DFT-r2SCAN predicts that the (100) face of ScHfSn intermetallic [P4/nmm] (film 12.5 angstroms in thickness) has a mean distance to the nearest neighbour of 2.970 Å, a distance between the film's outermost nuclei of 10.68 Å and a shortest distance between two atoms of 2.910 Å.

DFT-PBEsol gives the (110) face of PdZn<sub>5</sub> intermetallic [Amm2] (film 7.0 angstroms in thickness) a mean distance to the nearest neighbour of 2.528 Å, a distance between the film's outermost nuclei of 5.064 Å and a shortest distance between two atoms of 2.487 Å.

DFT-r2SCAN gives stannite HgCu<sub>2</sub>GeS<sub>4</sub> (100) (film 8.2 angstroms in thickness) a mean distance to the nearest neighbour of 2.274 Å, a distance between the film's outermost nuclei of 7.935 Å and a shortest distance between two atoms of 2.168 Å.

DFT-r2SCAN predicts that the (100) face of vanadium silicide (V<sub>5</sub>Si) [Cmmm] (film 6.1 angstroms in thickness) has a mean distance to the nearest neighbour of 2.491 Å, a distance between the film's outermost nuclei of 4.115 Å and a shortest distance between two atoms of 2.460 Å.

DFT-r2SCAN gives the (101) face of Y<sub>3</sub>Ru<sub>2</sub>In intermetallic [P4/mmm] (film 9.8 angstroms in thickness) a mean distance to the nearest neighbour of 2.830 Å, a distance between the film's outermost nuclei of 8.712 Å and a shortest distance between two atoms of 2.676 Å.

DFT-r2SCAN gives the (100) surface of Y2ScIn2 [P4/mbm] (7.8 Å film) a mean distance to the nearest neighbour of 3.039 Å, a distance between the film's outermost nuclei of 6.381 Å and a shortest distance between two atoms of 2.973 Å.

DFT-HSE06 predicts that potassium polonide (111) [Fm-3m] (film 4.8 angstroms in thickness) has a mean distance to the nearest neighbour of 3.612 Å, a distance between the film's outermost nuclei of 2.306 Å and a shortest distance between two atoms of 3.612 Å.

DFT-r2SCAN gives the (010) surface of Sr3Pd2As3 [Cmcm] (11.2 Å film) a mean distance to the nearest neighbour of 2.755 Å, a distance between the film's outermost nuclei of 9.937 Å and a shortest distance between two atoms of 2.475 Å.

DFT-r2SCAN gives the (11-20) surface of HfTiNi2 [R-3m] (8.3 Å film) a mean distance to the nearest neighbour of 2.453 Å, a distance between the film's outermost nuclei of 6.245 Å and a shortest distance between two atoms of 2.363 Å.

DFT-PBEsol gives iridium monoboride (010) [Pnma] (film 7.7 angstroms in thickness) a mean distance to the nearest neighbour of 2.063 Å, a distance between the film's outermost nuclei of 5.650 Å and a shortest distance between two atoms of 2.037 Å.

DFT-r2SCAN gives Co<sub>5</sub>BSi<sub>2</sub> (101) [I4/mcm] (film 5.8 angstroms in thickness) a mean distance to the nearest neighbour of 2.129 Å, a distance between the film's outermost nuclei of 4.778 Å and a shortest distance between two atoms of 1.936 Å.

DFT-HSE06 predicts that the (100) face of cesium rubidium magnesium bromide (CsRb<sub>2</sub>MgBr<sub>5</sub>) [Immm] (film 10.5 angstroms in thickness) has a mean distance to the nearest neighbour of 2.926 Å, a distance between the film's outermost nuclei of 8.770 Å and a shortest distance between two atoms of 2.614 Å.